Computed values

Calculations on a vacant O site with 2 N occupying 2 adjacent O sites, near the amorphous Al<sub>2</sub>O<sub>3</sub>/amorphous InGa<sub>3</sub>Zn<sub>2</sub>O<sub>8</sub> interface (depth in a-Al<sub>2</sub>O<sub>3</sub> = 0.7 Å, relative to interface 1) with r2SCAN meta-GGA (remark: one site in one model; one charge is only metastable; the glass itself may hold the carrier; includes a wider rearrangement of the stack; the same calculation in HSE06 missed its lab check) yield a +4/+3 trap level above the valence band edge of amorphous InGa<sub>3</sub>Zn<sub>2</sub>O<sub>8</sub> of 0.19 eV.
Calculations on oxygen vacancy near the a-HfO<sub>2</sub>/a-InGa<sub>3</sub>Zn<sub>2</sub>O<sub>8</sub> interface (layer: amorphous HfO<sub>2</sub>, distance from interface 2: 2.0 Å, bonded atoms: 3 Hf) with TASK (remark: one site in one model; one charge is only metastable; a charge may be bound only by the small cell; the same calculation in HSE06 missed its lab check) yield a +1/0 trap level above the valence band edge of amorphous InGa<sub>3</sub>Zn<sub>2</sub>O<sub>8</sub> of 3.52 eV.